Simulation summary

Task: estimate the r2SCAN on r2SCAN+rVV10 geometries result for a surface Si atom (bonded to 3 Si, and to C of the adsorbate; 0.4 Å below the adsorbate-free surface's top heavy atom) beside intact adsorbed Co(CO)3(NO) on bare Si(100), with buckled dimers (p(2×2)) (coverage 0.85 per nm²).
Answer: ground-state q_Bader(Si) 0.49 e and Q_Bader of Si (final state, incl. core-hole charge) -0.80 e

Q: What does DFT-r2SCAN give for an oxygen divacancy in α-quartz SiO2 [No. 154] (charge +2, atom: Si with 2 O at 1.57 to 1.59 Å and 1 Si at 2.41 Å, 1.3 Å from the defect) (remark: the vacancy's electrons may be shared out unevenly)?
A: The Si Bader charge q (ground state) is 1.81 e and the defect-induced change in the Bader charge on silicon is -1.42 e.